Calculated properties

Compound, Symmetry, Functional, Volume per atom [A^3/atom]
tetragonal Ga2Cr5Ti, #115, r²SCAN, 12.4